First-principles data

Q: What does DD-PBE0 give for self-trapped holes (a peroxide at charge +2) in amorphous InGaZnO4 (cooled at 3 K/ps) (on atoms within a few Å of an O site at the top of the valence band, originally bonded to Ga at 1.80 Å, Zn at 1.91 Å, Zn at 1.98 Å) (remark: a learned potential made the glass; not checked against measurements, and a related check on crystals missed; a single hole may be bound too weakly; one site in one model)?
A: The transition level below conduction band (+2/+1) is 2.12 eV, the transition level below conduction band (+1/0) is 2.45 eV, the transition level above valence band (+2/+1) is 1.46 eV and the transition level above valence band (+1/0) is 1.13 eV.